{"compound": "(112̄0)-oriented SbAs surface", "space_group": "R3m", "system": "10.1-Å-thick slab", "method": "r2SCAN+D4", "remark": "doubtful: it includes the strain energy of another functional's geometry", "surface energy σ [J/m2]": 0.6}
{"compound": "(001)-oriented NiPd₃ surface", "space_group": "C2/c", "system": "6.6-Å-thick slab", "method": "PBEsol", "surface energy σ [J/m2]": 1.8}
{"compound": "(101̄1)-oriented rhombohedral Bi surface", "system": "11.3-Å-thick slab", "method": "PET-OMat-S (machine-learned potential)", "surface energy σ [J/m2]": 0.3, "measured": "Bi (phase not stated): mean surface energy = 0.5 J/m² (513 K)"}
{"compound": "(110)-oriented Al₂NiRu surface", "space_group": "P4/mmm", "system": "10.5-Å-thick slab", "method": "PBEsol", "surface energy σ [J/m2]": 2.2}